Calculated properties

compound  space group  case  method  remark  result
α-quartz SiO2  P3221  F on O's site next to Ge on Si's site, charge 0, spin 1/2, about C1 symmetry, nucleus: Si with 4 O at 1.61 to 1.62 Å, 2.98 Å from the atom with the most spin  PBEsol on HSE06 geometries  the isotropic part lacks core polarization  ²⁹Si isotropic hyperfine coupling constant 3.57 MHz; b(²⁹Si) (A∥ = a + 2b) 0.50 MHz
SiO₂ on (001)-oriented Si₀.₇₅Ge₀.₂₅ strained to match the silicon lattice  -  Si atom (bonded to 3 O at 1.62 to 1.65 Å and 1 Si at 2.59 Å; 1.3 Å from the defect's centre; 1.2 Å into the amorphous SiO2 from the interface) at an O vacancy (charge 0; 0.7 Å into the amorphous SiO2 from the interface) in a stack  PBEsol ΔSCF on HSE06 geometries  atoms' shifts narrowly missed their lab check; one small model of the interface; the alloy is an ordered stand-in; the frozen core made Si's shifts 12% too large in test molecules  Si 2p BE shift vs. the same atom without the defect -0.92 eV; Si 2p initial-state shift referenced to the same atom without the defect 0.01 eV; screening part of the defect-induced Si 2p core-level shift (same atom, with vs. without the defect) -0.93 eV
gaseous SiCl4⁺  -  doublet, cation of: silicon tetrachloride  ωB97X-D3(BJ)  -  vibrational zero-point energy 0.196 eV; lowest harmonic vibrational wavenumber 121 1/cm; maximum harmonic wavenumber ν̃_max 738 1/cm
isolated system of one neutral sodium atom and one neutral tellurium atom  -  lowest-energy electronic solution found, head-on encounter, energy as E_CM  scalar-relativistic CCSD(T)  not checked against measurements  r_min at 1000 eV 0.517 Å; r_min at 3000 eV 0.346 Å